First-principles data

Formula	Symmetry	Case	Functional	Remark	Result
Cu4Mg4SbSn3	P-43m	-	PET-OMAD-S (machine-learned potential)	-	transverse speed of sound in a polycrystal 2.515 km/s; elastic Debye temperature 310.3 K
CuNi4Sc	F-43m	at 4 GPa	DFT (r2SCAN)	-	lattice constant a 6.597 Å; density 7.943 g/cm³; mean distance to the nearest neighbour 2.457 Å; shortest distance from Ni to its first shell of neighbours 2.318 Å; longest distance from Ni to its first shell of neighbours 2.346 Å; change in volume -2.159 %
Al3VZr2	R-3m	-	DFT (r2SCAN)	-	lowest optical phonon at the zone centre (negative if imaginary) 142.7 cm⁻¹
SiGe	P-3m1	-1.5% biaxial strain in the (0001) plane	GFN1-xTB (tight binding)	-	volume 23 Å³ per atom
Ca2GeN4Si	I-4	-	MN12-SX	-	computed smallest direct gap 5.133 eV
Bi2Ca2CsRb	P4mm	-	DFT (PBEsol)	doubtful	mean electronic relative permittivity 7.112; mean lattice thermal conductivity at 300 K 1.094 W/(m K); lattice thermal conductivity across the c axis at 300 K 1.363 W/(m K); lattice thermal conductivity along the c axis at 300 K 0.557 W/(m K); mean lattice thermal conductivity at 300 K with a single isotope of each element 1.118 W/(m K); long-wavelength refractive index (mean over directions) 2.667
Ba3Lu2O6	I4/mmm	-	DFT (PBEsol)	-	elastic constant C13 61.53 GPa; elastic constant C33 147.4 GPa; elastic constant C44 38.56 GPa; Poisson's ratio (Hill average) 0.314; longitudinal speed of sound in a polycrystal 4.538 km/s; transverse speed of sound in a polycrystal 2.362 km/s
Hf2InPd	P4/mmm	-	hybrid DFT (HSE06)	-	bulk modulus 120 GPa
iridium dinitride	P21/c	+1.2% isotropic strain within the (010) plane	DFT (r2SCAN)	-	volume 9 Å³ per atom
GeZr2	P4/nmm	-	hybrid DFT (HSE06)	-	elastic constant C33 283.3 GPa; elastic constant C44 76.30 GPa; Poisson's ratio (Hill average) 0.287
Sc2SiGeO7	Cm	-2.25% biaxial strain in the (001) plane	r²SCAN+D3(BJ)-ATM	-	mean electronic relative permittivity 3.460; long-wavelength refractive index (mean over directions) 1.860
AuBr3	P-1	-	r²SCAN+D3(BJ)	without LO-TO splitting	top optical phonon 251 cm⁻¹
Mo2N4NbZr	P4/mmm	-	DFT (PBEsol)	-	elastic constant C33 685.0 GPa; elastic constant C44 31.06 GPa; Poisson's ratio (Hill average) 0.375
CoPd3	P4/mmm	+1% biaxial strain in the (001) plane	SOGGA	doubtful	energy relative to the unstrained cell 1.586 meV/atom
Pd7Zn	Fm-3m	same cell size and shape as Au7Zn	DFT (PBEsol)	-	resistivity at 300 K 19 μΩ cm
Al2In3P2Sb3	R3m	-	TASK	-	hole mass (harmonic mean over directions) 0.184 m_e
HgSeTe3Zn3	R3m	-	hybrid DFT (HSE06)	-	energy of formation -0.6 eV per atom
InNb2S8Sc	P2	-	r²SCAN+D3(BJ)-ATM	doubtful	mean electron mass 0.76 electron masses
Al2O5Zr	Cmcm	+1% isotropic strain within the (001) plane	DFT (r2SCAN)	-	computed smallest direct gap 5.447 eV
HgS4Zn3	Cm	at 2 GPa	Stillinger-Weber (force field)	without LO-TO splitting	top optical phonon 473 cm⁻¹
N5Ta4V	P-6m2	-	DFT (PBEsol)	-	volume 10 Å³ per atom
O6SbTeTl	P312	-	DFT (r2SCAN)	doubtful: two programs disagree under PBEsol	birefringence (extraordinary less ordinary index) -0.081
Cd4O5Sr	I4/m	-	PET-MAD-S 1.6 (machine-learned potential)	-	shear modulus (Hill average) 53.53 GPa; Young's modulus (Hill average) 140.6 GPa; elastic constant C11 205.3 GPa; elastic constant C12 99.43 GPa; elastic constant C13 83.73 GPa; elastic constant C33 186.0 GPa
S6TiVZr	P3m1	same cell size and shape as ZrTiSnS6	DFT-LDA	-	density of states within about 0.2 eV of the Fermi level 0.350 states/eV per atom; spin polarisation near the Fermi level 80.21 %; largest spin moment on one atom 1.098 μB